Calculated properties

## pristine Ru(0001), surface Ru atom (bonded to 9 Ru, and to S of the adsorbate; level with the adsorbate-free surface's top heavy atom; one of 2 alike) beside intact adsorbed PhSH, coverage 0.99 per nm²
r²SCAN on r²SCAN+rVV10 geometries results
remark: at best metastable, as a reacted form is lower
Q_Bader of Ru (ground state): 0.02 e
Ru Bader charge (core-hole state, incl. hole charge): -0.26 e

## bare RuAl(110) surface, surface Ru atom (bonded to 6 Al and 4 Ru, and to C and S of the adsorbate; 0.2 Å above the adsorbate-free surface's top heavy atom) beside reacted thiophene (rearranged), coverage 1.00 per nm²
r²SCAN on r²SCAN+rVV10 geometries results
remark: other products may be lower
Q_Bader of Ru (ground state): -0.92 e
Ru Bader charge (core-hole state, incl. hole charge): -0.93 e